Calculated properties

ZrTiSeTe3 (Pm) | HSE06+D3(BJ) (remark: doubtful: the average over energy may be far from the value at the Fermi level itself, and can even change the other way) | density of states within about 0.4 eV of the Fermi level: 0.222 states/eV per atom
NiTl6 (P4/mmm) | vdW-DF3-opt2 | density of states within about 0.4 eV of the Fermi level: 0.537 states/eV per atom
Ta8Pt (Fmmm) | HSE06 | density of states within about 0.4 eV of the Fermi level: 0.684 states/eV per atom
TiNbZnSn (Pmmm), neutral missing Nb atom, calculated in a cell of 32 atoms | HSE06 | density of states within about 0.4 eV of the Fermi level: 0.391 states/eV per atom